Computed values

Crystal; System; Functional; Remark; Result
gas-phase reaction Lu(OMe)3 → LuH(OMe)2 + HCHO; -; ωB97M(2)//PBE0-D3(BJ); "not checked against measurements; the saddle lies below the separated products"; activation enthalpy at 298 K (one step) 163.1 kJ/mol
the gas-phase ligand exchange MoO2Cl2 + SiH3N(CH3)2 → MoO2(N(CH3)2)Cl + SiH3Cl; -; CCSD(T)//ωB97X-D3(BJ); "not checked against measurements; its basis overbinds saddles with such heavy atoms, so the barrier is probably too low"; activation enthalpy at 298 K (from separated reactants, singlet path) 11.9 kJ/mol
gas-phase abstraction Ir(acac)(cod) + H → Ir(cyclo[CH2CH2CHCHCH2CHCHCH])(acac) + H2; acac: acetylacetonate, cod: 1,5-cyclooctadiene; r2SCAN-D4//ωB97X-D3(BJ); the same calculation in ωB97M-V missed its lab check on activation energies; activation enthalpy at 298 K (from separated reactants, doublet path) -15.1 kJ/mol
gas-phase reaction AlMe3 + H2O → AlMe2(OH) + CH4; -; CCSD(T)//PBE0-D3(BJ); "not checked against measurements; the reactants first form a complex; the barrier from the reactants' complex may be much higher"; activation enthalpy at 298 K (one step, from separated reactants) -8.8 kJ/mol
the gas-phase reaction AlI3 + HF → AlFI2 + HI; -; PBE0-D3(BJ); "not checked against measurements; the saddle lies below the separated products; the reactants first form a complex; the barrier from the reactants' complex may be much higher"; "activation enthalpy at 298 K (one step, from separated reactants) -31.4 kJ/mol; activation entropy at 298 K and 1 bar (one step, from separated reactants) -134 J/(mol K)"
gas-phase reaction Rh(EtCp)(cod) → Rh(CH3)(cod) + cyclo[C(CH2)CHCHCHCH]; cod: 1,5-cyclooctadiene; PBE0-D3(BJ); "the same calculation in ωB97M-V missed its lab check on main-group barriers; the saddle lies below the separated products; a bond opens before this saddle, over an unknown barrier"; "activation enthalpy at 298 K (one step) 276.0 kJ/mol; activation entropy at 298 K and 1 bar (one step) 5 J/(mol K)"
gas-phase reaction Hf(CH3O)3Cp + HOSiH2OSiH2OH → Hf(OSiH2OSiH2OH)(CH3O)2Cp + CH3OH; "path: direct proton transfer from the second OH; second reactant: a molecular model of a pair of neighbouring silanols; surface modeled: silica"; PW6B95-D3(BJ)//ωB97X-D3(BJ); "not checked against measurements; the saddle lies below the separated products"; activation enthalpy at 298 K (from separated reactants, singlet path) -59.2 kJ/mol
gas-phase reaction BH3 → BH + H2; -; r2SCAN-D4//ωB97M-V; "not checked against measurements; the saddle lies below the separated products"; activation enthalpy at 298 K (one step) 356.8 kJ/mol
gas-phase ligand exchange Ru(CH3)Cp(CO)2 + Si2H6 → RuHCp(CO)2 + CH3SiH2SiH3; -; r2SCAN-D4//ωB97X-D3(BJ); "not checked against measurements; part of the path wasn't followed, so the barrier may be higher"; activation enthalpy at 298 K (from separated reactants, singlet path) 169.0 kJ/mol
the gas-phase protolysis SiH2Cl2 + CH3CH(CH3)OH → SiHCl2OCH(CH3)2 + H2; -; PBE0-D3(BJ)//ωB97X-D3(BJ); the same calculation in ωB97M-V missed its lab check on activation energies; activation enthalpy at 298 K (from separated reactants, singlet path) 93.8 kJ/mol
gas-phase oxidative addition Ir(acac)(cod) + HCl → IrH(acac)(cod)Cl; acac: acetylacetonate, cod: 1,5-cyclooctadiene; PW6B95-D3(BJ)//ωB97X-D3(BJ); the same calculation in ωB97M-V missed its lab check on activation energies; activation enthalpy at 298 K (from separated reactants, singlet path) 33.5 kJ/mol
gas-phase reaction GaI3 + H2O → GaI2(OH) + HI; -; r2SCAN-D4//PBE0-D3(BJ); "not checked against measurements; the saddle lies below the separated products; the barrier from the reactants' complex may be much higher"; activation enthalpy at 298 K (one step, from separated reactants) 46.0 kJ/mol